At the GGA-PBEsol level, Al3In2As4Sb (Imm2) shows an electron effective mass m* of 0.05 m0.
According to PBEsol+D3, a sheet of LaH2I (P-3m1) (2 layers) has an electron effective mass m* of 1.09 m0.
At the r²SCAN level, TlNa2PO4 (I-42m) shows an electron effective mass m* of 0.67 m0.
According to HSE, Mn2SrBaF12 (R-3m) (remark: doubtful) has an electron effective mass m* of 2.19 m0.